Simulation summary

Formula, Symmetry, Case, Functional, Remark, Result
SrCuCoF6, C2, -, r2SCAN+U and HSE06, signs depend on the cell's orientation, piezoelectric constant e14 0.07 C m⁻²; piezoelectric constant e16 -0.17 C m⁻²; piezoelectric constant e21 -0.06 C m⁻²; piezoelectric constant e22 -0.40 C m⁻²; piezoelectric constant e23 -0.09 C m⁻²; piezoelectric constant e25 -0.04 C m⁻²
tetragonal Li2TeO4, "P4_122, No. 91", electrons in the conduction band, HSE06 + SOC, -, thermoelectric power (TEP) at 300 K with doping of 1e+18 per cubic centimetre -429 μV/K; thermoelectric power (TEP) at 300 K with doping of 1e+19 per cubic centimetre -237 μV/K; thermoelectric power (TEP) at 300 K with doping of 1e+20 per cubic centimetre -82 μV/K; thermoelectric power (TEP) at 300 K with doping of 1e+21 per cubic centimetre -20 μV/K